Computed values

GGA-PBEsol run on Sc₄RhCo₂Mg [R3̄m, rhombohedral] finished: density of states within about 0.2 eV of the Fermi level = 0.469 states/eV per atom
r²SCAN run on HfNbF₆ [Fm3̄m, cubic], +1% (111) biaxial strain finished: density of states within about 0.2 eV of the Fermi level = 1.339 states/eV per atom, energy relative to the unstrained cell = -0.165 meV/atom, mean in-plane stress, positive in tension = -0.218 GPa
GGA-PBEsol run on Mg₃YTe₄ [Cmmm, orthorhombic] finished: density of states within about 0.2 eV of the Fermi level = 0.361 states/eV per atom, shear modulus (Hill average) = 21.75 GPa, Young's modulus (Hill average) = 56.85 GPa, Poisson's ratio (Hill average) = 0.307, longitudinal speed of sound in a polycrystal = 3.877 km/s, transverse speed of sound in a polycrystal = 2.046 km/s
GGA-PBEsol run on ScInTe2 [R-3m] finished: density of states within about 0.2 eV of the Fermi level = 0.229 states/eV per atom, mean Fermi velocity = 3.138 10⁵ m/s, shear modulus (Hill average) = 24.66 GPa, Young's modulus (Hill average) = 60.77 GPa, elastic constant C11 = 67.64 GPa, elastic constant C12 = 18.04 GPa
GGA-PBEsol run on SrPd5Ga2 [Immm], +1.2% biaxial strain in the (100) plane finished: density of states within about 0.2 eV of the Fermi level = 0.306 states/eV per atom, energy relative to the unstrained cell = 2.838 meV/atom, mean in-plane stress, positive in tension = 2.088 GPa
r²SCAN run on W₅Al₂C₃ [R3̄m, rhombohedral], -4.5% (112̄0) biaxial strain finished: density of states within about 0.2 eV of the Fermi level = 0.567 states/eV per atom, energy relative to the unstrained cell = 70.09 meV/atom, mean in-plane stress, positive in tension = -18.20 GPa
r²SCAN run on Ta₂Ir [I4/mmm, tetragonal], uniaxial strain ε = -2% along [001] finished: density of states within about 0.2 eV of the Fermi level = 0.993 states/eV per atom, mean Fermi velocity = 3.387 10⁵ m/s, energy relative to the unstrained cell = 4.612 meV/atom, uniaxial stress, positive in tension = -4.225 GPa
HLE17 run on TiNb₄C₄ [I4/m, tetragonal], uniaxial strain ε = +2% along [110] finished: density of states within about 0.2 eV of the Fermi level = 0.489 states/eV per atom
HSE run on PdPtCoTe₆ [P312, trigonal] finished: density of states within about 0.2 eV of the Fermi level = 0.212 states/eV per atom
HSE run on NbCo₂Ge [Fm3̄m, cubic] finished: density of states within about 0.2 eV of the Fermi level = 0.213 states/eV per atom, spin polarisation near the Fermi level = 88.54 %, largest spin moment on one atom = 1.545 μB
SCAN run on NiCu₆Ge [P6̄m2, hexagonal] finished: density of states within about 0.2 eV of the Fermi level = 0.348 states/eV per atom
r²SCAN run on Hg3Ni4Si [P4/mmm], at 9 GPa finished: density of states within about 0.2 eV of the Fermi level = 0.419 states/eV per atom
r²SCAN run on Y3AsS [P21/m] finished: density of states within about 0.2 eV of the Fermi level = 0.608 states/eV per atom
PBEsol+SOC run on TiVInC [P6₃mc, hexagonal] finished: density of states within about 0.2 eV of the Fermi level = 0.608 states/eV per atom
SOGGA11 run on YC [P6̄m2, hexagonal] finished: density of states within about 0.2 eV of the Fermi level = 1.089 states/eV per atom, mean Fermi velocity = 3.435 10⁵ m/s, energy relative to the Cmcm structure = 367.3 meV/atom
GGA-PBEsol run on BaSrRu2O6 [Imm2], +0.75% uniaxial strain along [001] finished: density of states within about 0.2 eV of the Fermi level = 0.506 states/eV per atom, spin polarisation near the Fermi level = -7.67 %, largest spin moment on one atom = 1.157 μB, energy relative to the unstrained cell = 0.454 meV/atom, uniaxial stress, positive in tension = 1.611 GPa
BLYP run on Ni5PtSi3 [Amm2] finished: density of states within about 0.2 eV of the Fermi level = 0.248 states/eV per atom
LDA run on Nb3TaMo4 [P4/mmm] finished: density of states within about 0.2 eV of the Fermi level = 0.621 states/eV per atom
GGA-PBEsol run on TiNb₂Si₂ [P4/mbm, tetragonal], -2.25% (001) biaxial strain, out-of-plane dimension fixed finished: density of states within about 0.2 eV of the Fermi level = 0.269 states/eV per atom, energy relative to the unstrained cell = 24.12 meV/atom, mean in-plane stress, positive in tension = -11.81 GPa
AM05 run on B2 VRu [Pm-3m] finished: density of states within about 0.2 eV of the Fermi level = 1.601 states/eV per atom, mean Fermi velocity = 3.104 10⁵ m/s
GGA-PBEsol run on Ru₉Ni [P6̄m2, hexagonal], -3.6% (0001) biaxial strain (remark: doubtful: the k-mesh, or the interpolation on it, may be too coarse) finished: density of states within about 0.2 eV of the Fermi level = 0.860 states/eV per atom
HSE run on Pd₃AgCu₂Au₂ [R3m, rhombohedral], constrained to the Ni₃AgCu₂Au₂ lattice finished: density of states within about 0.2 eV of the Fermi level = 0.238 states/eV per atom
LDA run on 1T-MoS₂ [P3̄m1, trigonal], pressure: 2 GPa finished: density of states within about 0.2 eV of the Fermi level = 0.451 states/eV per atom, mean Fermi velocity = 3.858 10⁵ m/s
PBEsol+SOC run on Co₂In [P6₃/mmc, hexagonal] finished: density of states within about 0.2 eV of the Fermi level = 2.015 states/eV per atom, largest spin moment on one atom = 1.605 μB, largest orbital moment on one atom, in size = 0.141 μB
r²SCAN run on Zr₃AlN [Cmcm, orthorhombic], uniaxial strain ε = +2% along [010] finished: density of states within about 0.2 eV of the Fermi level = 0.538 states/eV per atom, energy relative to the unstrained cell = 3.706 meV/atom, uniaxial stress, positive in tension = 3.274 GPa
r²SCAN run on B2 LuZn [Pm3̄m, cubic], -1.6% (001) biaxial strain finished: density of states within about 0.2 eV of the Fermi level = 0.646 states/eV per atom, mean Fermi velocity = 5.056 10⁵ m/s, energy relative to the unstrained cell = 2.901 meV/atom, mean in-plane stress, positive in tension = -1.714 GPa
r²SCAN run on MnRh5Cu2 [I4/mmm], +0.8% biaxial strain in the (100) plane finished: density of states within about 0.2 eV of the Fermi level = 1.105 states/eV per atom, spin polarisation near the Fermi level = 39.30 %, largest spin moment on one atom = 3.733 μB, energy relative to the unstrained cell = 1.301 meV/atom, mean in-plane stress, positive in tension = 1.991 GPa
GGA-PBEsol run on YNi₄Cd [F4̄3m, cubic], -0.5% (001) biaxial strain finished: density of states within about 0.2 eV of the Fermi level = 0.742 states/eV per atom, energy relative to the unstrained cell = 0.584 meV/atom, mean in-plane stress, positive in tension = -1.185 GPa
HSE run on WC-type ZrTe, uniaxial strain ε = +3% along [11̄00] (remark: doubtful: the average over energy may be far from the value at the Fermi level itself, and can even change the other way) finished: density of states within about 0.2 eV of the Fermi level = 0.113 states/eV per atom
BLYP run on SrAuGe₂ [Cmcm, orthorhombic] finished: density of states within about 0.2 eV of the Fermi level = 0.390 states/eV per atom
HSE run on SrCu₂O₃ [Cmmm, orthorhombic], uniaxial strain ε = -1.5% along [001] finished: density of states within about 0.2 eV of the Fermi level = 0.192 states/eV per atom
HISS run on Mo₃Co₂NiSi₃ [P3m1, trigonal], +2% [11̄00] uniaxial strain, lateral dimensions fixed finished: density of states within about 0.2 eV of the Fermi level = 0.450 states/eV per atom, energy relative to the unstrained cell = 5.283 meV/atom, uniaxial stress, positive in tension = 5.790 GPa